{"compound": "hexagonal ordered Sn0.5Ge0.5", "space_group": "P63mc", "method": "GGA-PBEsol", "energy relative to the P2 structure [meV/atom]": -54.97}